Simulation summary

A neutral Be atom on Ga's site in clean GaN(11-20) (1.14 nm² cell) was studied in rev-vdW-DF2//r²SCAN+rVV10 (remark: r2SCAN+rVV10 missed its lab check; may include the trapping of the dopant's carrier), where its segregation energy from the fifth atomic layer to the top atomic layer (negative if favourable) equals -0.73 eV, its segregation energy from the fifth atomic layer to the second atomic layer (negative if favourable) equals -0.18 eV, its segregation energy from the fifth atomic layer to the third atomic layer (negative if favourable) equals -0.05 eV and its segregation energy from the fifth atomic layer to the fourth atomic layer (negative if favourable) equals -0.03 eV.